Computed values

A Ga atom (neighbours O at 1.79, 1.83, 1.88 and 1.90 Å; nearest metal Ga at 2.91 Å; 2.97 Å from the defect) at interstitial H (charge +1; as a hydroxyl; nearest metals Ga at 2.4 Å, Ga at 2.6 Å, In at 2.6 Å, Ga at 2.8 Å and Ga at 2.9 Å) in a-In–Ga–Zn–O with cation ratio In:Ga:Zn = 1:4:1 was studied in DFT (r2SCAN) (remark: not checked against measurements; a learned potential made the glass; includes a lasting rearrangement of the glass; without the cell's charged background, about 0.2 eV higher per unit of positive charge; with the core hole its sign may differ), where its initial-state Ga 1s core-level binding energy shift relative to the Ga average in the defect-free film equals 0.42 eV and its initial-state Ga 1s core-level binding energy shift relative to the same atom in the defect-free structure equals 0.31 eV.
gaseous SeO2F2 (name: difluorodioxoselenium) was studied in ωB97M-V without VV10//ωB97X-D3(BJ) (remark: not checked against measurements), where its mean static electronic polarizability ⟨α⟩ equals 5.29 Å3.
Within HSE06 on r²SCAN+rVV10 geometries, the polar AbA BcB configuration of parallel bilayer MoSe2 (+1% equibiaxial strain, bottom-up stacking notation, uppercase anions) (remark: not checked against measurements) is found to have an energy spacing between the highest and second-highest valence bands at K of 54 meV and a change in average atomic-site electrostatic potential from the bottom layer to the top layer of -47.9 mV.
interstitially dissolved B at the (114)[1-10] symmetric tilt boundary in C11b WSi2 (ground-state interstitial site, Γ = 1/0.82 atoms/nm²) was studied in DFT (r2SCAN) (remark: not checked against measurements), where its segregation energy from the WSi2 lattice interior, interstitial reference site (negative = stable segregation) equals -2.25 eV.
the first transition state for hydrolysis of the Si-O bond of the SiO2 cluster model Si(OH)2F-OSiH3 in aqueous solution (3 further explicit waters, in pure water, associative path; at this point: Si-O forms) was studied in B3LYP-D4/C-PCM, where its length of the Si–O bond to the leaving group equals 1.638 Å, its imaginary frequency magnitude equals 123 cm⁻¹, its Si···O distance for the bond being formed equals 2.236 Å and its entering group–reaction centre–leaving group angle equals 81 degrees.
Within HISS, a lattice vacancy (V_{C}) in C (Fd-3m, no. 227) (μ_tot(q = -1) = 3 μB, μ_tot(q = -2) = 2 μB) is found to have a ΔQ (-1/-2) of 0.36 amu^½ Å and a maximum atomic displacement between charge states -1 and -2 of 0.03 Å.
the aqueous cleavage of the Si-B bond of SiH2(OH)-BH3⁻ (a cluster model of boron-doped silicon) by F⁻ (3 further explicit waters, etchant at 1 mol/L, direct path with no adduct) was studied in ωB97M-V/SMD//B3LYP-D4 (remark: this method missed its lab check; continuum solvation is poor at so high a charge), where its gas-phase electronic energy component of the Gibbs free energy of activation at 25 °C equals 351.6 kJ mol⁻¹, its continuum solvation contribution to the Gibbs energy of activation at 25 °C equals -257.3 kJ mol⁻¹, its zero-point vibrational energy (ZPVE) contribution to the Gibbs energy of activation at 25 °C equals 4.5 kJ mol⁻¹, its thermal enthalpy part of the Gibbs energy barrier at 25 °C equals -6.9 kJ mol⁻¹ and its −TΔ‡S (25 °C) equals 66.2 kJ mol⁻¹.
A C atom (bonded to 3 H and C) of intact adsorbed butanal on OH-terminated amorphous Al2O3 (7.2 OH nm⁻²) (adsorption density 0.90 nm⁻²) was studied in r²SCAN ΔSCF on r²SCAN+rVV10 geometries (remark: not checked against measurements; one small patch, and a learned potential made the glass; the surface is metastable, as it has a lower form), where its core-level C 1s binding-energy shift (relative to C bonded to 3 H and C in gaseous butanal) equals -0.13 eV, its initial-state part of the C 1s shift (relative to C bonded to 3 H and C in gaseous butanal) equals 0.72 eV and its final-state (screening) part of the C 1s shift (relative to C bonded to 3 H and C in gaseous butanal) equals -0.85 eV.
the reaction MoO2I2* → MoO2I* + I* on Si-terminated Mo3Si(110) was studied in RPBE//rev-vdW-DF2 (remark: this method puts whole depositions too far uphill), where its reaction energy for separately adsorbed reactants and products equals -0.23 eV.
An O atom (bonded to 3 Ga at 1.84 to 1.86 Å) in InGaZnO4 in a low-density amorphous state at 5.53 g/cm³ (defect-free, melt-quenched sample 1) was studied in HSE06 on r²SCAN geometries (remark: such values missed their lab check; a learned potential made the glass), where its C_Q (e²qQ/h) of ¹⁷O equals 5.19 MHz.
Within r²SCAN+rVV10 on rev-vdW-DF2 geometries, one Zn atom on defect-free freestanding single-layer 1H-TaS2 (remark: not checked against measurements; noisy, as this method makes the sheet falsely magnetic) is found to have a penetration barrier through the sheet from the landing site of 3.47 eV.
Ga-doped wurtzite AlN with Ga on 16.7% of cation sites (fully relaxed, single Al40Ga8N48 SQS) was studied in r²SCAN+rVV10, where its CN_eff(Al) equals 4.0, its d_mean(Al), bond length equals 1.890 Å, its CN_eff(Ga) equals 4.0, its d_mean(Ga), bond length equals 1.942 Å, its CN_eff(N) equals 4.0 and its d_mean(N), bond length equals 1.897 Å.
Within ωB97M-V//ωB97X-D3(BJ), gaseous TaCl4(OEt) (name: tetrachloro(ethoxo)tantalum) is found to have a Ta 5d contribution to the orbital occupied by the extra electron at the optimized anion geometry of 69 %, a Cl 3p contribution to the orbital occupied by the extra electron at the optimized anion geometry of 24 %, a proportion of the additional electron's orbital in the relaxed negative ion not described by the free atoms' occupied shells of 7 % and a root-mean-square radius of the excess electron's orbital at the optimized anion geometry of 1.7 Å.
Within r²SCAN+rVV10, the band of the symmetric C-H stretch of CH3 bonded to N (2 modes per cell) at the reacting site after the step O-Hf(C5H5)(NMe2)2* → O-HfH(C5H5)(NMe2)* + MeN=CH2 (earlier: HfCp(NMe2)3 binds at O-H and loses NMe2 as HNMe2) on α-cristobalite SiO2(101) with 4.9 single silanols per nm² (1.6 nm² cell) (remark: such values missed their lab check in r2SCAN+rVV10; the product may have lower forms) is found to have a ν̃_harm of the band's lowest-wavenumber component of 2956 cm⁻¹ and a highest harmonic normal-mode frequency within the band of 2961 cm⁻¹.
The reaction HfCl4 → HfCl3* + Cl* (with further changes of bonds) on NiSi(010) without adsorbates, in the Pnma convention that takes b as the shortest axis (surface cell area 1.13 nm²) was studied in optB88-vdW//r²SCAN+rVV10 (remark: not checked against measurements; other bonds change too; the product is barely a minimum; the slab has a lower form), where its ΔE_rxn (separated reactants → adsorbed products) equals -1.27 eV.
rocksalt MgO with 4 Mg replaced by Be in a supercell of 16 formula units (one quasi-random cell, (001) film clamped to the lattice of VN, space group P1, pseudocubic axes a ≤ b, single domain at 0 K and fixed strain) was studied in DFT (LDA) (remark: not checked against measurements; r2SCAN+rVV10 misses the rise in permittivity seen in real (Be,Mg)O films), where its out-of-plane εr between E = −1 and +1 MV/cm equals 11.7, its induced out-of-plane polarisation at a field of 1 MV/cm equals 0.94 μC/cm2 and its energy stored per unit volume at a through-thickness field of 1 MV/cm equals 0.47 J/cm³.